Computed values

r2SCAN on r2SCAN+rVV10 geometries run on Ru(0001) surface with a monolayer of hydrogen adsorbed at fcc hollow sites, reacted SiMe3(NEt2) (turned into C7H20NSi (with H from the slab, with no bond to the surface)), areal coverage of 0.99 per square nanometer (remark: other products may be lower) finished: adsorbate-modified work function = 2.45 eV